Calculations on SrCuZnGe2 [P4/nmm] with HSE06 (remark: doubtful) yield a D(E) averaged from about 0.2 eV below to about 0.2 eV above E_F of 0.252 states/eV per atom. With PBEsol+SOC, we obtain for tetragonal TiCoNiCu [P4mm] a D(E) averaged from about 0.2 eV below to about 0.2 eV above E_F of 0.492 states/eV per atom, a largest local magnetic moment (spin contribution) of 0.278 μ_B and a highest atom-resolved orbital moment m_L in absolute value of 0.013 μ_B. Calculations on tetragonal Rh5Zn [P4/mmm] with r2SCAN+D3(BJ)-ATM yield a D(E) averaged from about 0.2 eV below to about 0.2 eV above E_F of 1.200 states/eV per atom. Calculations on the (11-20) surface of rhombohedral La2BiTe [R-3m] (4.6 Å film) with PBEsol yield a D(E) averaged from about 0.2 eV below to about 0.2 eV above E_F of 0.777 states/eV per atom. With MS-B86bl, we obtain for the (100) surface of tetragonal MgPtGa3 [I4mm] (7.6 Å film) (remark: doubtful) a D(E) averaged from about 0.2 eV below to about 0.2 eV above E_F of 0.362 states/eV per atom. With PBEsol, we obtain for the (010) surface of Ti6MoCo5 [Cmmm] (18.8 Å film) a D(E) averaged from about 0.2 eV below to about 0.2 eV above E_F of 0.833 states/eV per atom. Calculations on the (110) surface of cubic Ta2NbRu [Fm-3m] (11.3 Å film) with r2SCAN yield a D(E) averaged from about 0.2 eV below to about 0.2 eV above E_F of 0.798 states/eV per atom. Calculations on a (11-20) thin film of Pt2Ag (about 12 Å thick ({110} on the underlying cubic axes), with Au for the outermost Ag) with rev-vdW-DF2 yield a D(E) averaged from about 0.2 eV below to about 0.2 eV above E_F of 1.175 states/eV per atom. Calculations on the (001) surface of tetragonal yttrium dicarbide [I4/mmm] (15.4 Å film) with LDA yield a D(E) averaged from about 0.2 eV below to about 0.2 eV above E_F of 0.316 states/eV per atom. Calculations on the (001) surface of tetragonal Ti2Nb [I4/mmm] (4.4 Å film) with PBEsol yield a D(E) averaged from about 0.2 eV below to about 0.2 eV above E_F of 1.964 states/eV per atom. Calculations on the (110) surface of Hf2Ru [P4/mmm] (6.8 Å film) with HISS yield a D(E) averaged from about 0.2 eV below to about 0.2 eV above E_F of 0.601 states/eV per atom. With LDA, we obtain for tetragonal ZrAu2 [I4/mmm] a D(E) averaged from about 0.2 eV below to about 0.2 eV above E_F of 0.582 states/eV per atom and an average Fermi velocity of 2.430 10⁵ m/s. With PBEsol, we obtain for trigonal Mg3Y2Au4 [P-3m1] a D(E) averaged from about 0.2 eV below to about 0.2 eV above E_F of 0.559 states/eV per atom, a G_VRH of 14.88 GPa, a Young's modulus (Voigt–Reuss–Hill average) of 42.03 GPa, an elastic stiffness c11 of 132.3 GPa, an elastic stiffness c12 of 64.35 GPa and an elastic stiffness c13 of 67.40 GPa. Calculations on Pt5PdCu4 [P4/mmm] with HISS (remark: doubtful) yield a D(E) averaged from about 0.2 eV below to about 0.2 eV above E_F of 0.495 states/eV per atom. With r2SCAN, we obtain for tetragonal ordered Mg0.5Zn0.5Sc [P4mm] a D(E) averaged from about 0.2 eV below to about 0.2 eV above E_F of 0.987 states/eV per atom and an average Fermi velocity of 3.113 10⁵ m/s. With SOGGA, we obtain for a (001) thin film of TiPdP (about 11 Å thick (on the ordered crystal's own axes), with Hf for the outermost Ti) a D(E) averaged from about 0.2 eV below to about 0.2 eV above E_F of 0.697 states/eV per atom. With r2SCAN, we obtain for the (100) surface of Ir8Pt [I4/mmm] (12.2 Å film) a D(E) averaged from about 0.2 eV below to about 0.2 eV above E_F of 1.215 states/eV per atom. Calculations on the (100) surface of tetragonal LaZnRhGe2 [I-4m2] (6.2 Å film) with optB88-vdW yield a D(E) averaged from about 0.2 eV below to about 0.2 eV above E_F of 0.672 states/eV per atom. Calculations on monoclinic Mg4Pt2Ga3 [C2/m] with OFR2 yield a D(E) averaged from about 0.2 eV below to about 0.2 eV above E_F of 0.253 states/eV per atom. With vdW-DF-C09, we obtain for the (010) surface of CaIrIn2 [Cmcm] (10.4 Å film) (remark: doubtful) a D(E) averaged from about 0.2 eV below to about 0.2 eV above E_F of 0.490 states/eV per atom. Calculations on the (100) surface of orthorhombic Au2InSn [Pmmn] (8.5 Å film) with HSEsol yield a D(E) averaged from about 0.2 eV below to about 0.2 eV above E_F of 0.386 states/eV per atom. Calculations on the (010) surface of orthorhombic Ti2VSi3 [Amm2] (7.5 Å film) with HSE06 yield a D(E) averaged from about 0.2 eV below to about 0.2 eV above E_F of 0.405 states/eV per atom. With r2SCAN, we obtain for the (100) surface of tetragonal PdTi2Ge2 [P4/mbm] (9.6 Å film) a D(E) averaged from about 0.2 eV below to about 0.2 eV above E_F of 0.889 states/eV per atom. Calculations on the (110) surface of tetragonal Ni4AgAl5 [P4/mmm] (4.1 Å film) with PBEsol (remark: doubtful) yield a D(E) averaged from about 0.2 eV below to about 0.2 eV above E_F of 0.558 states/eV per atom.